With DFT-HSE06, we obtain for melt-quenched amorphous AlLaSiTaOx (Al:La:Si:Ta = 50:18:18:14) (remark: a learned potential made the glass) a theoretical bandgap with tail states of 5.34 eV.